Simulation summary

When the ligand transfer F* + SiHCl(CH3)2 → Cl* + SiHF(CH3)2, which hands Cl to a top Mg atom (originally bonded to 5 F) on MgF2(110) (1.58 nm² cell) is calculated with RPBE//r²SCAN+rVV10 (remark: r2SCAN+rVV10 missed its lab check on barriers; the ligand ends on another atom), the overall barrier (largest rise from any state to a later one, desorption included) is 0.91 eV. We ran r²SCAN+rVV10 on rescaled rev-vdW-DF2 geometries on inward diffusion of P at the Al-terminated Al3Ta(110) surface (1.4 P atoms/nm², from its most stable site on the surface to that 2.15 to 5 Å deep) (remark: not checked against measurements; the saddle leads to a state with a displaced host atom) and found that its overall barrier (without zero-point energy) is 5.18 eV. When the reaction N-H* + SiMe3(NEt2) → N-SiMe3* + HNEt2 (first ligand exchange) on β-phase Si3N4(0001) with surface group densities of 6.0 nm⁻² (NH2) and 6.0 nm⁻² (NH) (1.50 nm² slab cell) is calculated with rev-vdW-DF2//r²SCAN+rVV10 (remark: r2SCAN+rVV10 missed its lab check on barriers; a higher saddle may lie on the way; includes a rearrangement after desorption), the overall barrier (largest rise from any state to a later one, desorption included) is 1.77 eV. We ran BEEF-vdW on rescaled rev-vdW-DF2 geometries on O in-diffusion at Si-terminated tetragonal WSi2(112) (most weakly bound O adatom at a coverage of 9.7 atoms/nm² (8 per cell), the rest remaining adsorbed, from its most stable surface site to its most stable subsurface site within 2.15 Å of the surface) (remark: not checked against measurements; the layer reconstructs the surface, and other reconstructions may be lower) and found that its overall barrier (without zero-point energy) is 1.97 eV.